Simulation summary

KAuI2 (C2/m)
functional: r2SCAN
remark: doubtful
hole effective mass (harmonic mean over directions): 1.624 m₀

Na2CuAsS4 (I-42m)
functional: PBEsol
hole effective mass (harmonic mean over directions): 1.712 m₀

NaLuTe2 (R-3m)
functional: r2SCAN
hole effective mass (harmonic mean over directions): 0.327 m₀
frequency of the highest optical mode at Γ in the computed cell: 159.9 cm^-1

Au2MnGeS4 (I-4)
functional: r2SCAN
hole effective mass (harmonic mean over directions): 0.586 m₀
frequency of the highest optical mode at Γ in the computed cell: 380.7 cm^-1
maximum spin magnetic moment on a single atom: 4.291 Bohr magnetons